Computed values

We ran r²SCAN on Al2BiLaO6 (Cmc21) and found that its ε_elec from r2SCAN is 5.03.

We ran r²SCAN on ScCuBaS3 (Cmcm) and found that its ε_elec from r2SCAN is 6.87.

When beta-BiCsS2 is calculated with r²SCAN, the ε_elec from r2SCAN is 5.14.

When HgCaTe2 (C2/m) is calculated with r²SCAN, the ε_elec from r2SCAN is 7.53.

When Sn6Cu3Ir8Zr7Sc3Li4Sb4 (Cm) is calculated with r²SCAN, the ε_elec from r2SCAN is 17.99.

When InYS2 (R-3m) is calculated with r²SCAN, the ε_elec from r2SCAN is 7.65.

When Mo6La3PbO24 (P1) is calculated with r²SCAN, the ε_elec from r2SCAN is 4.10.

We ran r²SCAN on Mg3Sr2Se5 (C2/m) and found that its ε_elec from r2SCAN is 5.48.

We ran r²SCAN on Al12C5S8 (I-4) and found that its ε_elec from r2SCAN is 5.76.

We ran r²SCAN on ordered In0.5Al1.5O3 (R3) and found that its ε_elec from r2SCAN is 3.42.

We ran r²SCAN on Ru2TaZrSbTe (P-4m2) and found that its ε_elec from r2SCAN is 16.72.

We ran r²SCAN on Cu2Bi2Pb2O4TeSe (Pmma) and found that its ε_elec from r2SCAN is 11.18.